DFT results

fluorite-type CoSi2 (Fm-3m), dilute Ga solute
functional: DFT-r2SCAN
remark: it replaces Si; with a chemical potential of -0.25 eV for the replaced atom
ΔH_sol (elemental solute reference): 0.51 eV